Calculated properties

When Ta6V3Fe3B2 (space group Imm2) is calculated with PBE, the atomic volume is 14.1 Å^3/atom.
We ran SevenNet-0 (machine-learned potential) on trigonal Ca3O2Se (space group P-3m1) and found that its atomic volume is 17.9 Å^3/atom.